- amorphous InGaZnO4 of low density (5.24 g/cm³), O atom (bonded to 1 In, 1 Ga and 2 Zn; 3.29 Å from the defect) at an O vacancy (charge 0; the missing O was bonded to 1 Ga and 2 Zn; nearest metals Ga at 1.4 Å, Zn at 1.6 Å, Zn at 2.4 Å, Zn at 3.2 Å and In at 3.5 Å): LAK on r²SCAN geometries (remark: such values missed their lab check; a learned potential made the glass) quadrupole coupling C_Q of ¹⁷O 1.51 MHz